First-principles data

I3P (P-1, No. 2) / G0W0+BSE / lowest direct exciton binding energy 0.648 eV
Ti2ZnAl (P4/mmm) / r2SCAN / phonon-limited in-plane resistivity ρ_ab at 300 K 22.38 μΩ cm / phonon-limited electrical resistivity ρ_c at 300 K 49.21 μΩ cm / electron-phonon coupling strength λ 0.409 / electron mean free path at 300 K 4.594 nm